Task: estimate the Boltzmann equation in r2SCAN, with Mg's mass set to 137 result for Al2MgSiN4 (I-42m) (temperature: 300, mass of: Mg, mass: 137.0).
Answer: share of the lattice thermal conductivity that is tunnelling between modes at 300 K by the Boltzmann equation in r2SCAN, with one element's mass changed 0.22 %, share of the heat-carrying phonons' scattering that is by four-phonon collisions at 300 K by the Boltzmann equation in r2SCAN, with one element's mass changed 2.2 %, free path beyond which half of the heat is carried at 300 K by the Boltzmann equation in r2SCAN, with one element's mass changed 487.2 nm, lattice thermal conductivity along a at 300 K by the Boltzmann equation in r2SCAN, with one element's mass changed 63.67 W/(m K), lattice thermal conductivity along b at 300 K by the Boltzmann equation in r2SCAN, with one element's mass changed 63.67 W/(m K) and lattice thermal conductivity along c at 300 K by the Boltzmann equation in r2SCAN, with one element's mass changed 56.98 W/(m K)

Q: What does Boltzmann equation in r2SCAN, with O's mass set to 60 give for reidite (zirconium(IV) silicate) (I4_1/a) (temperature: 300, mass of: O, mass: 60.0)?
A: The share of the lattice thermal conductivity that is tunnelling between modes at 300 K by the Boltzmann equation in r2SCAN, with one element's mass changed is 2.95 %, the share of the heat-carrying phonons' scattering that is by four-phonon collisions at 300 K by the Boltzmann equation in r2SCAN, with one element's mass changed is 3.0 %, the free path beyond which half of the heat is carried at 300 K by the Boltzmann equation in r2SCAN, with one element's mass changed is 23.6 nm, the lattice thermal conductivity along a at 300 K by the Boltzmann equation in r2SCAN, with one element's mass changed is 14.11 W/(m K), the lattice thermal conductivity along b at 300 K by the Boltzmann equation in r2SCAN, with one element's mass changed is 14.11 W/(m K) and the lattice thermal conductivity along c at 300 K by the Boltzmann equation in r2SCAN, with one element's mass changed is 9.46 W/(m K).

Q: What does Boltzmann equation in r2SCAN+rVV10, with S's mass set to 79 give for orpiment (arsenious sulfide) (P2_1/c) (temperature: 300, mass of: S, mass: 79.0)?
A: The share of the lattice thermal conductivity that is tunnelling between modes at 300 K by the Boltzmann equation in r2SCAN, with one element's mass changed is 3.79 %, the share of the heat-carrying phonons' scattering that is by four-phonon collisions at 300 K by the Boltzmann equation in r2SCAN, with one element's mass changed is 9.1 %, the free path beyond which half of the heat is carried at 300 K by the Boltzmann equation in r2SCAN, with one element's mass changed is 19.1 nm, the lattice thermal conductivity along a at 300 K by the Boltzmann equation in r2SCAN, with one element's mass changed is 2.28 W/(m K), the lattice thermal conductivity along b at 300 K by the Boltzmann equation in r2SCAN, with one element's mass changed is 0.71 W/(m K) and the lattice thermal conductivity along c at 300 K by the Boltzmann equation in r2SCAN, with one element's mass changed is 4.61 W/(m K).

Task: estimate the Boltzmann equation in r2SCAN, with Li's mass set to 39 result for LiAlTe2 (I-42d) (temperature: 300, mass of: Li, mass: 39.0).
Answer: share of the lattice thermal conductivity that is tunnelling between modes at 300 K by the Boltzmann equation in r2SCAN, with one element's mass changed 1.63 %, share of the heat-carrying phonons' scattering that is by four-phonon collisions at 300 K by the Boltzmann equation in r2SCAN, with one element's mass changed 16.2 %, free path beyond which half of the heat is carried at 300 K by the Boltzmann equation in r2SCAN, with one element's mass changed 101.8 nm, lattice thermal conductivity along a at 300 K by the Boltzmann equation in r2SCAN, with one element's mass changed 4.62 W/(m K), lattice thermal conductivity along b at 300 K by the Boltzmann equation in r2SCAN, with one element's mass changed 4.62 W/(m K) and lattice thermal conductivity along c at 300 K by the Boltzmann equation in r2SCAN, with one element's mass changed 5.93 W/(m K)

Task: estimate the Boltzmann equation in r2SCAN, with In's mass set to 27 result for In2SiO5 (Pnnm) (temperature: 300, mass of: In, mass: 27.0).
Answer: share of the lattice thermal conductivity that is tunnelling between modes at 300 K by the Boltzmann equation in r2SCAN, with one element's mass changed 6.95 %, share of the heat-carrying phonons' scattering that is by four-phonon collisions at 300 K by the Boltzmann equation in r2SCAN, with one element's mass changed 8.2 %, free path beyond which half of the heat is carried at 300 K by the Boltzmann equation in r2SCAN, with one element's mass changed 50.8 nm, lattice thermal conductivity along a at 300 K by the Boltzmann equation in r2SCAN, with one element's mass changed 5.82 W/(m K), lattice thermal conductivity along b at 300 K by the Boltzmann equation in r2SCAN, with one element's mass changed 9.81 W/(m K) and lattice thermal conductivity along c at 300 K by the Boltzmann equation in r2SCAN, with one element's mass changed 8.91 W/(m K)

Task: estimate the Boltzmann equation in r2SCAN, with Mg's mass set to 10.7 result for Zn3MgO4 (Pmn2_1) (temperature: 300, mass of: Mg, mass: 10.7).
Answer: share of the lattice thermal conductivity that is tunnelling between modes at 300 K by the Boltzmann equation in r2SCAN, with one element's mass changed 0.97 %, share of the heat-carrying phonons' scattering that is by four-phonon collisions at 300 K by the Boltzmann equation in r2SCAN, with one element's mass changed 7.5 %, free path beyond which half of the heat is carried at 300 K by the Boltzmann equation in r2SCAN, with one element's mass changed 179.0 nm, lattice thermal conductivity along a at 300 K by the Boltzmann equation in r2SCAN, with one element's mass changed 24.33 W/(m K), lattice thermal conductivity along b at 300 K by the Boltzmann equation in r2SCAN, with one element's mass changed 23.22 W/(m K) and lattice thermal conductivity along c at 300 K by the Boltzmann equation in r2SCAN, with one element's mass changed 27.91 W/(m K)

Q: What does Boltzmann equation in r2SCAN+rVV10, with Mg's mass set to 112.4 give for Cd4MgSe5 (I-4) (temperature: 300, grain: 20, mass of: Mg, mass: 112.4)?
A: The share of the lattice thermal conductivity that is tunnelling between modes at 300 K by the Boltzmann equation in r2SCAN, with one element's mass changed is 2.61 %, the share of the heat-carrying phonons' scattering that is by four-phonon collisions at 300 K by the Boltzmann equation in r2SCAN, with one element's mass changed is 35.2 %, the free path beyond which half of the heat is carried at 300 K by the Boltzmann equation in r2SCAN, with one element's mass changed is 152.2 nm, the lattice thermal conductivity along a at 300 K by the Boltzmann equation in r2SCAN, with one element's mass changed is 6.21 W/(m K), the lattice thermal conductivity along b at 300 K by the Boltzmann equation in r2SCAN, with one element's mass changed is 6.21 W/(m K) and the lattice thermal conductivity along c at 300 K by the Boltzmann equation in r2SCAN, with one element's mass changed is 5.15 W/(m K).

Task: estimate the Boltzmann equation in r2SCAN+rVV10, with Li's mass set to 28 result for BaLiSb (P6_3/mmc) (temperature: 300, mass of: Li, mass: 28.0).
Answer: share of the lattice thermal conductivity that is tunnelling between modes at 300 K by the Boltzmann equation in r2SCAN, with one element's mass changed 2.16 %, share of the heat-carrying phonons' scattering that is by four-phonon collisions at 300 K by the Boltzmann equation in r2SCAN, with one element's mass changed 11.6 %, free path beyond which half of the heat is carried at 300 K by the Boltzmann equation in r2SCAN, with one element's mass changed 18.8 nm, lattice thermal conductivity along a at 300 K by the Boltzmann equation in r2SCAN, with one element's mass changed 2.79 W/(m K), lattice thermal conductivity along b at 300 K by the Boltzmann equation in r2SCAN, with one element's mass changed 2.79 W/(m K) and lattice thermal conductivity along c at 300 K by the Boltzmann equation in r2SCAN, with one element's mass changed 2.46 W/(m K)